{"formula": "α-cristobalite SiO2(101) with 4.9 single silanols per nm²", "case": "O atom (bonded to C and Hf; accepting an H bond from O; one of 4 alike) of intact adsorbed Hf(OMe)4, coverage 0.61 per nm²", "xc": "r²SCAN ΔSCF on r²SCAN+rVV10 geometries", "remark": "its lab check passed, but had no case like this", "E_B(O 1s) (adsorbate-free surface E_vac = 0, calibrated to one experimental line) [eV]": 536.63, "O 1s BE shift from the substrate signal [eV]": -1.35, "O 1s CLS in the initial-state approximation, relative to the substrate peak [eV]": -0.91, "final-state contribution to the O 1s core-level shift relative to the substrate peak [eV]": -0.44}
{"formula": "reaction MoH2Cp2* → MoH2(Cp)* + (Cp)* on Si-terminated tetragonal MoSi2(112)", "xc": "harmonic transition-state theory on RPBE//rev-vdW-DF2", "remark": "DFT didn't follow the whole path", "log10(k_1/s⁻¹), forward step, T = 200 °C": 0.9, "log10(k_1/s⁻¹), forward step, T = 300 °C": 3.0, "log10(k_1/s⁻¹), forward step, T = 400 °C": 4.5, "log10 of the reaction probability per gas-surface collision at 300 °C": -14.1}
{"formula": "amorphous oxide with a metal composition of In:Ga:Zn = 1:1:4", "case": "Zn atom (with a share of the trapped electrons; neighbours O at 1.92, 1.98 and 2.05 Å; nearest metal In at 2.58 Å; 2.47 Å from the defect) at interstitial H (charge -1; as a hydroxyl; nearest metals Zn at 2.4 Å, Zn at 2.5 Å, Ga at 2.5 Å, Ga at 2.8 Å and In at 3.2 Å)", "xc": "r2SCAN", "remark": "not checked against measurements; a learned potential made the glass; it may ionize in a larger cell; metals trap two of the electrons, and in HSE06 such forms are almost never as stable as charge +1; includes a lasting rearrangement of the glass; without the cell's charged background, about 0.2 eV higher per unit of positive charge; with the core hole its sign may differ", "initial-state contribution to the Zn 1s binding energy shift from the average over Zn atoms in the defect-free film [eV]": 0.51, "change in the atom's initial-state Zn 1s binding energy on introducing the defect [eV]": 0.34}
{"formula": "4H-SiC(0001) with each outermost Si capped by one OH", "case": "surface O atom (bonded to H and Si, and to Al of the adsorbate; level with the adsorbate-free surface's top heavy atom; one of 3 alike) beside intact adsorbed AlCl3, at a coverage of 1.02/nm²", "xc": "r²SCAN on r²SCAN+rVV10 geometries", "remark": "an idealized termination", "O Bader charge (ground state) [e]": -1.55, "Bader charge of O with the core hole (hole charge included) [e]": -1.01}
{"formula": "gaseous Fe(dmbd)(CO)2", "case": "name: dicarbonyl(2,3-dimethylbutadiene)iron", "xc": "B2GP-PLYP-D3(BJ)//ωB97X-D3(BJ)", "remark": "a ground state's spin is unsure; spin-contaminated", "triplet-to-singlet electronic energy change [eV]": -0.96}
{"formula": "amorphous oxide with a metal composition of In:Ga:Zn = 1:3:2", "case": "O atom (bonded to 1 In, 1 Ga and 1 Zn at 1.86 to 2.12 Å), pristine structure from quench run 4", "xc": "r2SCAN", "remark": "such values missed their lab check; a learned potential made the glass; the sign means little, as η is near 1", "¹⁷O QCC (C_Q) [MHz]": 5.84, "quadrupole asymmetry parameter η": 0.91}
{"formula": "amorphous WO3 with 4.1 OH per nm² (a model of tungsten's native oxide)", "case": "HfCl4 adsorbed on a full inhibitor layer of bis(dimethylamino)dimethylsilane (bound by SiMe2(NMe2)2 + 2 H* → SiC4H13N* + C2H7N; 2.0 per nm²), 1.46 nm² cell", "xc": "ωB97M-V//r²SCAN+rVV10", "remark": "not checked against measurements; one patch of a glass that a learned potential made; other bonds change too", "energy change on adsorption of the intact molecule (negative if bound) [eV]": -1.48}
{"formula": "NH3 binding to [Co(NH3)(H2O)5]³⁺ in water (giving [Co(NH3)2(H2O)4]³⁺ + H2O)", "xc": "DLPNO-CCSD(T)/CBS//B3LYP-D4 plus ωB97M-V/SMD solvation with no outer waters", "remark": "the same calculation in ωB97M-V/SMD missed its lab check; the method's mean absolute error on like measurements is 9.5 log units", "lg K for complex formation at 25 °C": 12.1}
{"formula": "GaN in the flat-layer P6_3/mmc-type hexagonal structure (planarity imposed), 16.7% of cation sites occupied by Lu", "case": "film constrained in plane to the (0001) net of the wurtzite phase, equibiaxial strain -1%, alloy modeled by one Ga40Lu8N48 SQS", "xc": "r2SCAN", "remark": "not checked against measurements", "unit-cell parameter a [Å]": 3.240, "cell length c [Å]": 5.309}
{"formula": "H2SO4-assisted hydrolysis of the Si–O bond in the SiO2 cluster model Si(OSiH3)2F-OSiH3 in aqueous solution", "case": "explicit solvation by 3 extra waters, 1 molar etchant in preassociated form, associative channel", "xc": "PBE0-D3(BJ)/SMD//B3LYP-D4", "remark": "this method missed its lab check", "ΔG‡ at 25 °C (maximum rise in G from the reactants or any prior minimum) [kJ/mol]": 74.4, "decadic logarithm of the Eyring–Polanyi rate per bond in s⁻¹ at 25 °C with the pre-formed etchant complex at 1 mol dm⁻³": -0.2}
{"formula": "A15 HgZr3", "case": "at the r2SCAN equilibrium geometry", "xc": "HSE06 + Boltzmann transport with a constant mean free path", "remark": "the same calculation in r2SCAN missed its lab check", "ordinary Hall coefficient R_0 in the weak-field limit at 295 K (negative for electron-like carriers) [×10⁻¹⁰ m³/C]": 1.39}
{"formula": "diamond cubic Si", "sg": "Fd-3m", "case": "Te on Si's site next to interstitial N, charge +1, atom: Te with 4 Si at 2.56 to 2.99 Å, part of the defect", "xc": "HSE06 ΔSCF on r²SCAN geometries", "remark": "such values missed their lab check, which had only other elements; one k-point can split like atoms by about 0.3 eV", "Te 3d BE shift referenced to the tellurium-on-silicon defect with charge +2 [eV]": -0.95}
{"formula": "one Cr atom on free-standing graphene with a divacancy rebuilt as three pentagons and three heptagons", "xc": "rev-vdW-DF2 on r²SCAN+rVV10 geometries", "remark": "not checked against measurements; assumes that the spin changes freely", "barrier to cross the sheet from its landing position [eV]": 2.82}
{"formula": "gaseous SiH3(CH2Ph)", "case": "name: (benzyl)silane", "xc": "ωB97M-V//ωB97X-D3(BJ)", "E(cation//cation) − E(cation//neutral) [eV]": -0.29}
{"formula": "ordered Hf0.5Zr0.5O2", "sg": "Cmmm", "case": "aluminum atom occupying a hafnium lattice site (AlHf)", "xc": "r2SCAN", "number of unpaired electrons (q = +2)": 1, "number of unpaired electrons (q = +1)": 0.0, "number of unpaired electrons (q = 0)": 1, "number of unpaired electrons (q = -1)": 0.0}
{"formula": "silver at the coincidence-lattice interface of molybdenum (110) with the titanium-terminated (111) face of TiN", "case": "one solute per 0.98 nm² of interface, lattice-matched at 14:13 surface cells with a 0.8° twist, mismatch strain of 0.2% and -2.7% taken up by TiN", "xc": "PBEsol", "remark": "not checked against measurements; an idealized interface, with no sites tried inside the TiN", "impurity segregation energy from substitutional solution in bulk molybdenum, energetically most favourable site (negative if bound) [eV]": -0.68}